compound & space group & system & theory & remark & result \\
\hline
LuTaO4 & P2/c, no. 13 & - & HSE06@PBE & - & calculated band gap 6.30 eV \\
AuAg3 & R-3m & (11-20) surface, 5.7 Å film & BLYP & doubtful & density of states within about 0.2 eV of the Fermi level 0.288 states/eV per atom \\